a single water molecule incorporated molecularly or as two hydroxyl groups in melt-quenched amorphous InGaZnO$_4$ (270 K/ps) (at a site beside a void where it rests at charge 0 as two hydroxyls, with O bonded to Ga at 1.91 Å, In at 2.22 Å, Zn at 2.35 Å, and O bonded to Zn at 2.00 Å, Zn at 2.06 Å, In at 2.25 Å) was studied in DD-PBE0 (remark: a learned potential made the glass; not checked against measurements, and a related check on crystals missed; one site in one model; includes a lasting rearrangement of the glass), where its total energy of the two-hydroxyl configuration minus that of the molecular configuration equals -1.11 eV.
one absorbed water molecule (undissociated or split into a hydroxyl pair) in an amorphous oxide with cation ratio In:Ga:Zn = 1:3:2 (at a site beside a void where it rests at charge 0 as two hydroxyls, with O bonded to Ga at 1.81 Å, Zn at 1.97 Å, and O bonded to Ga at 1.91 Å, Ga at 2.05 Å, Zn at 2.24 Å) was studied in HSE06 (relaxed in HSE06) (remark: a learned potential made the glass; not checked against measurements, and a related check on crystals missed; one site in one model), where its total energy of the two-hydroxyl configuration minus that of the molecular configuration equals -0.25 eV.